DFT results

TlCoF$_6$ (space group R-3, rhombohedral), Ir replacing Co, sublattice concentration 1/4; r2SCAN; lattice parameter along the a axis 5.141 Å; c-axis length 14.39 Å; mean distance between the dopant and its 6 nearest neighbours 1.943 Å; relative change in mean atomic volume 2.244 %
Pb$_2$SSe (space group Pmmm, orthorhombic), As replacing S (site 1 of 2), sublattice concentration 1/6; r2SCAN; lattice parameter along the a axis 4.266 Å; unit-cell edge length b 6.081 Å; c-axis length 12.94 Å; mean distance between the dopant and its 6 nearest neighbours 2.988 Å; relative change in mean atomic volume -0.344 %
MgHgS2 (space group Cm), Au substituting for Mg (site 2 of 2), 1 in 8; HSE06; lattice parameter along the a axis 4.148 Å; unit-cell edge length b 6.958 Å; c-axis length 7.147 Å; mean distance between the dopant and its 4 nearest neighbours 2.532 Å; relative change in mean atomic volume 0.095 %
L21 FeCo$_2$Ga, Hf replacing Ga, sublattice concentration 1/8; PBEsol; lattice parameter along the a axis 5.677 Å; mean distance between the dopant and its 8 nearest neighbours 2.509 Å; relative change in mean atomic volume 2.167 %